At the r2SCAN+rVV10 level, SrCaMgBi2 in No. 36 shows a constant-volume specific heat capacity at 298 K of 0.211 J/(g K). According to r2SCAN+SOC, n-type carriers in Li2BeSiO4 in No. 7 has an absolute Seebeck coefficient S(T = 300 K) at doping level N = 1e+18 cm⁻³ of -420 μV K⁻¹, an absolute Seebeck coefficient S(T = 300 K) at doping level N = 1e+19 cm⁻³ of -228 μV K⁻¹ and an absolute Seebeck coefficient S(T = 300 K) at doping level N = 1e+20 cm⁻³ of -77 μV K⁻¹. At the r2SCAN+SOC level, electrons in AuP in Imma (remark: The undoped crystal's own electrons and holes change the coefficient by 10 μV/K or more up to 10¹⁸ per cm³ at 900 K, and the second set's often at heavier doping and lower temperature too. Those values hang on the gap, and on giving electrons and holes the same relaxation time. r2SCAN usually makes a gap too narrow. HSE06 gives these bands a gap of 1.19 eV) shows a maximum power factor divided by relaxation time at 300 K with a Seebeck coefficient magnitude of at least 100 μV/K of 4.4 ×10¹⁰ W/(m K² s), a maximum power factor divided by relaxation time at 600 K with a Seebeck coefficient magnitude of at least 100 μV/K of 15 ×10¹⁰ W/(m K² s) and a maximum power factor divided by relaxation time at 900 K with a Seebeck coefficient magnitude of at least 100 μV/K of 44 ×10¹⁰ W/(m K² s). According to r2SCAN+U, Na2CrCl4 in No. 14 has a per-axis rms displacement of Na atoms from equilibrium at 298 K of 0.173 Å, a per-axis rms displacement of Cr atoms from equilibrium at 298 K of 0.129 Å and a per-axis rms displacement of Cl atoms from equilibrium at 298 K of 0.139 Å. According to DFT-r2SCAN, monoclinic ScOF in P21/c has a per-axis rms displacement of Sc atoms from equilibrium at 298 K of 0.062 Å, a per-axis rms displacement of O atoms from equilibrium at 298 K of 0.070 Å and a per-axis rms displacement of F atoms from equilibrium at 298 K of 0.097 Å. At the r2SCAN+rVV10 level, Ag2MnAlSe4 in No. 82 (for T = 300 K) shows a median mean free path Λ of thermal energy carriers of 23 nm, a median group velocity of heat-carrying phonons of 1.4 km s⁻¹ and a median τ of heat-carrying phonons of 14 ps. At the DFT-r2SCAN level, Ag2TiTeO6 in R3 shows a maximum phonon frequency of 692 1/cm, an ωLO,max at Γ of 688 1/cm, a ⟨ωph⟩ of 332 1/cm, a Debye temperature from the first moment of the phonon density of states of 637 K, a largest phonon band gap of 43 1/cm and an E_ZPE of 61.7 meV/atom. At the DFT-r2SCAN level, AgCu2TaS4 in No. 111 shows a minimum Ta–S interatomic distance of 2.31 Å, a minimum Cu–S interatomic distance of 2.34 Å and a minimum Ag–S interatomic distance of 2.58 Å. According to r2SCAN+U, Ag2MgMnO4 in P2/m has a magnetic moment of 0.00 μB per atom. According to DFT-r2SCAN, Al8SbAs7 in No. 216 has a mean coefficient of linear thermal expansion at 100 K of 1.0 ×10⁻⁶ K⁻¹, a mean coefficient of linear thermal expansion at 200 K of 3.7 ×10⁻⁶ K⁻¹, a mean coefficient of linear thermal expansion at 300 K of 4.7 ×10⁻⁶ K⁻¹, a mean coefficient of linear thermal expansion at 400 K of 5.2 ×10⁻⁶ K⁻¹, a mean coefficient of linear thermal expansion at 500 K of 5.4 ×10⁻⁶ K⁻¹ and a mean coefficient of linear thermal expansion at 700 K of 5.6 ×10⁻⁶ K⁻¹. According to PBEsol+SOC, LuPtIn in No. 189 has a plasma energy ħω_p of 3.6 eV, a ⟨v_F²⟩^(1/2) of 0.38 ×10⁶ m/s, a N_↑(EF) + N_↓(EF) of 0.68 per eV per atom, a λep of 0.47, an electron-phonon coupling parameter for transport of 0.50 and an energy below which phonons contribute 50% of the transport coupling constant λtr of 11 meV. At the DFT-r2SCAN level, Ca2GaSbO6 in P21/c shows a vibrational free energy at 50 K of 65 meV/atom, a vibrational free energy at 100 K of 64 meV/atom, a vibrational free energy at 200 K of 56 meV/atom, a vibrational free energy at 298 K of 41 meV/atom, a vibrational free energy at 600 K of -43 meV/atom and a vibrational free energy at 1000 K of -210 meV/atom.